{"formula": "TbCuGe", "sg": "P63mc", "xc": "r²SCAN", "number of 4p electrons per germanium atom in filled states": 3.4, "Ge 4p-band center vs. EF (occupied states) [eV]": -2.79}
{"formula": "Ba4PbTeBr2", "sg": "P2/m, no. 10", "xc": "r2SCAN+rVV10", "closest Ba–Pb contact distance [Å]": 3.37, "closest Ba–Br contact distance [Å]": 3.45, "closest Ba–Te contact distance [Å]": 3.47}
{"formula": "TiTa2Te4Se2", "sg": "P3m1, no. 156", "xc": "r2SCAN+rVV10", "number of 5p electrons per tellurium atom in filled states": 4.2, "Te 5p-band center vs. EF (occupied states) [eV]": -2.74, "number of 4p electrons per selenium atom in filled states": 4.5, "Se 4p-band center vs. EF (occupied states) [eV]": -2.92}
{"formula": "BiCdSe2Br", "sg": "C2/m, no. 12", "xc": "r2SCAN+rVV10", "energy offset between the first and second valence bands [eV]": 0.05}